Calculations on a top La atom (originally bonded to 9 F) carrying 1 C2H5 (the surface has 1 F fewer) on LaF3(0001) (1.33 nm² cell) with r²SCAN+rVV10 yield a net Bader charge on the La atom of 2.35 e, a total Bader charge on the ligands of -0.61 e, an outward shift of the La atom of 0.01 angstrom, a shortest bond length between the La atom and the surface of 2.38 angstrom and a remaining surface coordination of the La atom, ligands excluded of 8.
Calculations on a La atom occupying a Ti lattice site in tetragonal TiBaO3 (P4mm) with r2SCAN (remark: the perfect host is probably unstable at 0 K) yield a QTAIM charge of the La atom with the defect in the -1 charge state of 2.03 e.
With r²SCAN+rVV10, we obtain for a top La atom (originally bonded to 8 Cl) carrying 1 OiPr (the surface has 1 Cl fewer) on (10-10) LaCl3 surface (surface unit cell of 1.96 nm²) a net Bader charge on the La atom of 2.15 e, a total Bader charge on the ligands of -0.65 e, an outward shift of the La atom of -0.03 angstrom, a shortest bond length between the La atom and the surface of 2.90 angstrom and a remaining surface coordination of the La atom, ligands excluded of 7.
With PBEsol, we obtain for La substituting for Mo in an amorphous Al2O3 capacitor with Mo(110) electrodes and 6.2 additional O atoms per nm² (interface 1, first electrode layer from the oxide, 6 molybdenum and 3 oxygen neighbours, N = 8.9×10¹³ cm⁻²) (remark: one site in one model) a Q_Bader(La) of 1.40 e.